Computed values

Formula & Space group & Case & Functional & Result \\
\hline
ordered W$_{0.5}$Mo$_{0.5}$Co$_3$ & P$\bar{6}$m2 & external pressure of 20 GPa & DFT-PBEsol & calculated band gap 0.0 eV \\
Ti3Pd3GeSi2 & P-62m & at 12 GPa & SevenNet-l3i5 (machine-learned potential) & volume 14 Å³ per atom \\
ordered K$_{0.5}$Na$_{0.5}$I & R$\bar{3}$m & (0001)-plane biaxial strain: -1.5% & DFT-PBEsol & strain normal to the (0001) plane 1.502 % \\
Ge$_2$BiSbSe$_5$ & R3m & - & revTPSS & calculated band gap 0.0 eV \\